DFT (r2SCAN) gives mayenite electride (Ca6Al7O16) (at 600 K) (remark: metallic, and in good metals electrons carry most of the heat; the lattice part leaves out scattering by electrons, so may be too high) a phonon thermal conductivity (κ_ph) of 2.6 W/mK, a lattice thermal conductivity without isotope scattering of 2.6 W/mK, a phonon thermal conductivity for a grain size of 100 nm of 2.1 W/mK, a lattice thermal diffusivity of 1.0 mm²/s, a C_V per unit volume of 2.52 MJ/(m³ K) and a heat-capacity-weighted anharmonic phonon linewidth as a percentage of frequency of 4.7.

r2SCAN+U predicts that ZnCo4O8 (C2/m) (at 300 K) has a phonon thermal conductivity (κ_ph) of 10 W/mK, a lattice thermal conductivity without isotope scattering of 10 W/mK, a phonon thermal conductivity for a grain size of 100 nm of 8.2 W/mK, a lattice thermal diffusivity of 3.5 mm²/s, a C_V per unit volume of 2.85 MJ/(m³ K) and a heat-capacity-weighted anharmonic phonon linewidth as a percentage of frequency of 1.6.

DFT (r2SCAN) gives Y3ONTe2 (Pnma) (at 600 K) a phonon thermal conductivity (κ_ph) of 1.4 W/mK, a lattice thermal conductivity without isotope scattering of 1.5 W/mK, a phonon thermal conductivity for a grain size of 100 nm of 1.3 W/mK, a lattice thermal diffusivity of 0.84 mm²/s, a C_V per unit volume of 1.71 MJ/(m³ K) and a heat-capacity-weighted anharmonic phonon linewidth as a percentage of frequency of 3.2.

r2SCAN+rVV10 gives rhombohedral CdZnTeSe (R3m) (at 300 K) a lattice contribution to the thermal conductivity parallel to a of 7.0 W/mK, a κ_ph ∥ b of 7.0 W/mK and a lattice thermal conductivity κ_l in the c direction of 6.2 W/mK.

DFT (r2SCAN) gives trigonal Sr3Mg2Cu2As4 (P-3m1) (at 300 K) a lattice contribution to the thermal conductivity parallel to a of 4.4 W/mK, a κ_ph ∥ b of 4.4 W/mK and a lattice thermal conductivity κ_l in the c direction of 3.2 W/mK.

DFT (r2SCAN) predicts that rhombohedral KYbS2 (R-3m) (at 300 K) has a phonon thermal conductivity (κ_ph) of 6.6 W/mK, a lattice thermal conductivity without isotope scattering of 6.8 W/mK, a phonon thermal conductivity for a grain size of 100 nm of 4.4 W/mK, a lattice thermal diffusivity of 4.3 mm²/s, a C_V per unit volume of 1.55 MJ/(m³ K) and a heat-capacity-weighted anharmonic phonon linewidth as a percentage of frequency of 1.2.

DFT (r2SCAN) gives Sr2CaWO6 (P21/c) (at 300 K) a lattice contribution to the thermal conductivity parallel to a of 2.6 W/mK, a κ_ph ∥ b of 2.5 W/mK and a lattice thermal conductivity κ_l in the c direction of 2.7 W/mK.

DFT (r2SCAN) predicts that MgSn(BO3)2 (R-3) (at 600 K) has a lattice contribution to the thermal conductivity parallel to a of 8.3 W/mK, a κ_ph ∥ b of 8.3 W/mK and a lattice thermal conductivity κ_l in the c direction of 5.7 W/mK.

r2SCAN+rVV10 predicts that trigonal Ge3Te2Se (P3m1) (at 300 K) has a phonon thermal conductivity (κ_ph) of 2.0 W/mK, a lattice thermal conductivity without isotope scattering of 2.0 W/mK, a phonon thermal conductivity for a grain size of 100 nm of 1.7 W/mK, a lattice thermal diffusivity of 1.3 mm²/s, a C_V per unit volume of 1.58 MJ/(m³ K) and a heat-capacity-weighted anharmonic phonon linewidth as a percentage of frequency of 2.8.

DFT (r2SCAN) gives tetragonal La2Zr2O5Se2 (I4/mmm) (at 300 K) a lattice contribution to the thermal conductivity parallel to a of 8.8 W/mK, a κ_ph ∥ b of 8.8 W/mK and a lattice thermal conductivity κ_l in the c direction of 2.9 W/mK.

r2SCAN+rVV10 gives monoclinic LaBi3S6 (P21/m) (at 600 K) a phonon thermal conductivity (κ_ph) of 0.87 W/mK, a lattice thermal conductivity without isotope scattering of 0.87 W/mK, a phonon thermal conductivity for a grain size of 100 nm of 0.78 W/mK, a lattice thermal diffusivity of 0.55 mm²/s, a C_V per unit volume of 1.57 MJ/(m³ K) and a heat-capacity-weighted anharmonic phonon linewidth as a percentage of frequency of 7.6.

r2SCAN+rVV10 predicts that orthorhombic La2OTe2 (Ibam) (at 600 K) has a phonon thermal conductivity (κ_ph) of 1.2 W/mK, a lattice thermal conductivity without isotope scattering of 1.2 W/mK, a phonon thermal conductivity for a grain size of 100 nm of 1.0 W/mK, a lattice thermal diffusivity of 0.84 mm²/s, a C_V per unit volume of 1.46 MJ/(m³ K) and a heat-capacity-weighted anharmonic phonon linewidth as a percentage of frequency of 5.7.